trigonal In₂Ge₂O₅ (P3̄m1), keeping the Sc₂Ge₂O₅ lattice / r2SCAN+rVV10 / theoretical band gap: 0.79 eV